formula & case & functional & remark & result \\
\hline
bare TiO$_2$ anatase (101) surface & surface Ti atom (bonded to 5 O, and to N of the adsorbate; 0.8 Å below the adsorbate-free surface's top heavy atom) beside intact adsorbed NF3, coverage 0.86 per nm² & PBEsol ΔSCF on r2SCAN+rVV10 geometries & its lab check passed, but had no case like this; at best metastable, as a reacted form is lower; less sure for a transition metal in a compound & core-level Ti 2p3/2 binding-energy shift (relative to the substrate's own line) -0.07 eV \\
bare TiN (100) substrate & surface Ti atom (bonded to 5 N, and to N of the adsorbate; level with the adsorbate-free surface's top heavy atom; one of 3 alike) beside intact adsorbed Hf(NEtMe)4, coverage 0.56 per nm² & r2SCAN ΔSCF on r2SCAN+rVV10 geometries & its lab check passed, but had no case like this & core-level Ti 2p3/2 binding-energy shift (relative to the substrate's own line) 0.17 eV; initial-state part of the Ti 2p3/2 shift (relative to the substrate's own line) 0.25 eV; final-state (screening) part of the Ti 2p3/2 shift (relative to the substrate's own line) -0.08 eV \\
clean C54-TiSi$_2$(001) slab & surface Ti atom (bonded to H and 8 Si, and to C and Si of the adsorbate; level with the adsorbate-free surface's top heavy atom) beside reacted SiMe3(OMe) (split into C3H9Si (on Si and Ti) and CH3O (on Ti)), coverage 0.64 per nm² & RPBE ΔSCF on r2SCAN+rVV10 geometries & its lab check passed, but had no case like this; the thin slab distorts; the surface is metastable, as it has a lower form; other products may be lower & core-level Ti 2p3/2 binding-energy shift (relative to the substrate's own line) 0.45 eV \\